compound & symmetry & theory & remark & CBM effective mass [m_e] \\
\hline
Na6AsPS8 & Pm, monoclinic & vdW-DF-cx & doubtful & 1.98 \\